We ran HSE06 on InGa2P3 (C2) and found that its heat of formation is -0.4 eV per atom. We ran PBEsol on Si at the C position (Si_C) in Ti4AuZnC2 (P-6m2) (1 out of 8) and found that its density of electronic states g(E) within roughly 0.4 eV on either side of the Fermi level is 0.723 states/eV per atom. We ran optB88-vdW on the (0 1 0) surface plane of BaCuCrTe3 (P21/m) (4.2-Å-thick slab) and found that its ionization potential is 4.5 eV. We ran PBEsol on the (1 1 0) surface plane of NiWO4 (P2/c) (10.6-Å-thick slab) (remark: not the ground state) and found that its ⟨d_NN⟩ is 1.866 Å, its geometric slab thickness excluding atomic radii is 11.77 Å and its smallest interatomic separation is 1.699 Å. When the (1 0 0) surface plane of RbSr2BiO5 (Immm) (4.2-Å-thick slab) is calculated with HSE06, the calculated direct band gap is 3.021 eV. We ran rVV10 on NpPd2Si2 (I4/mmm) (remark: not the ground state; doubtful: it includes the strain energy of another functional's geometry) and found that its heat of formation is -0.6 eV per atom. When Sc3InS (Pm-3m) is calculated with r2SCAN, the a is 4.805 Å. We ran PET-OMAD-S+D3(BJ) (machine-learned potential) on ordered GaP0.8Sb0.2 (I-4) and found that its heat of formation is -0.3 eV per atom. We ran MS2 on ordered Si0.5Ge0.125Sn0.375 (P3m1) and found that its density of electronic states g(E) within roughly 0.4 eV on either side of the Fermi level is 0.024 states/eV per atom. We ran r2SCAN on the (10-10) surface plane of CdSn3Se4 (R-3m) (4.8-Å-thick slab) and found that its ⟨d_NN⟩ is 2.679 Å, its geometric slab thickness excluding atomic radii is 6.186 Å and its smallest interatomic separation is 2.562 Å. When the (11-20) surface of Zr3NbGa2C2 (P3m1) (8.1 Å film) is calculated with r2SCAN, the density of electronic states g(E) within roughly 0.2 eV on either side of the Fermi level is 0.568 states/eV per atom. We ran r2SCAN on BaZnS2 (P42/m) and found that its Voigt–Reuss–Hill shear modulus is 14.95 GPa, its Hill-averaged Young's modulus is 38.48 GPa, its elastic stiffness constant C11 is 48.01 GPa, its elastic stiffness constant C12 is 12.99 GPa, its elastic stiffness constant C13 is 22.80 GPa and its elastic stiffness constant C33 is 63.66 GPa.